formula	system	theory	remark	result
clean Re(0001)	ordered monolayer of the phosphonic acid C6H7O3P (R-PO(OH)2 → RPO3H* + ½ H2, R = phenyl)	rev-vdW-DF2	not checked against measurements; a small difference, which magnifies errors	grafting energy per additional molecule between grafting densities of 3.81 and 4.36 nm⁻² (negative = favourable) -3.1 eV; grafting energy per additional molecule between grafting densities of 4.36 and 5.08 nm⁻² (negative = favourable) -3.3 eV
bare Ir(111)	ordered monolayer of the phosphonic acid C12H27O3P (R-PO(OH)2 → RPO3* + H2, R = dodecyl)	BEEF-vdW on rev-vdW-DF2 geometries	not checked against measurements; a thicker slab probably binds a little more strongly; a small difference, which magnifies errors	grafting energy per additional molecule between grafting densities of 3.93 and 4.49 nm⁻² (negative = favourable) -0.3 eV; grafting energy per additional molecule between grafting densities of 4.49 and 5.24 nm⁻² (negative = favourable) 0.3 eV
clean Au(111)	ordered monolayer of the carboxylic acid C12H24O3 (R-COOH → RCOO* + ½ H2, R = 11-hydroxyundecyl)	BEEF-vdW on rev-vdW-DF2 geometries	not checked against measurements; without the herringbone reconstruction; a small difference, which magnifies errors	grafting energy per additional molecule between grafting densities of 3.92 and 4.58 nm⁻² (negative = favourable) -1.2 eV; grafting energy per additional molecule between grafting densities of 4.58 and 5.49 nm⁻² (negative = favourable) 1.1 eV
clean β-Ga2O3(010) slab	ordered monolayer of the amine C12H27N (R-NH2 → RNH2*, R = dodecyl)	BEEF-vdW on rev-vdW-DF2 geometries	not checked against measurements; the uncoated surface has a lower, rebuilt form; a small difference, which magnifies errors; at one density or more, includes a rearrangement of the surface	grafting energy per additional molecule between grafting densities of 1.46 and 2.91 nm⁻² (negative = favourable) -2.0 eV; grafting energy per additional molecule between grafting densities of 2.91 and 4.37 nm⁻² (negative = favourable) -1.7 eV
pristine (10-10) face of GaN	ordered monolayer of the carboxylic acid C5H10O2 (R-COOH → RCOO* + H*, R = butyl, H* on a surface anion)	optB88-vdW on rev-vdW-DF2 geometries	not checked against measurements; a small difference, which magnifies errors	grafting energy per additional molecule between grafting densities of 2.43 and 3.04 nm⁻² (negative = favourable) -4.0 eV; grafting energy per additional molecule between grafting densities of 3.04 and 4.06 nm⁻² (negative = favourable) -2.6 eV
clean Ag(111)	ordered monolayer of the carboxylic acid C12H24O2 (R-COOH → RCOO* + ½ H2, R = undecyl)	r2SCAN+rVV10 on rev-vdW-DF2 geometries	not checked against measurements; a small difference, which magnifies errors	grafting energy per additional molecule between grafting densities of 3.97 and 4.63 nm⁻² (negative = favourable) -1.2 eV; grafting energy per additional molecule between grafting densities of 4.63 and 5.56 nm⁻² (negative = favourable) -1.8 eV
clean Rh(111)	ordered monolayer of the phosphonic acid C10H6F17O3P (R-PO(OH)2 → RPO3H* + ½ H2, R = 1H,1H,2H,2H-perfluorodecyl)	rev-vdW-DF2	not checked against measurements; a small difference, which magnifies errors	grafting energy per additional molecule between grafting densities of 2.30 and 2.68 nm⁻² (negative = favourable) -2.9 eV; grafting energy per additional molecule between grafting densities of 2.68 and 3.22 nm⁻² (negative = favourable) -2.4 eV
clean Pt(111)	ordered monolayer of the carboxylic acid C13H10O2 (R-COOH → RCOO* + ½ H2, R = biphenyl-4-yl)	optB88-vdW on rev-vdW-DF2 geometries	not checked against measurements; a small difference, which magnifies errors	grafting energy per additional molecule between grafting densities of 3.75 and 4.28 nm⁻² (negative = favourable) -1.8 eV; grafting energy per additional molecule between grafting densities of 4.28 and 5.00 nm⁻² (negative = favourable) -1.5 eV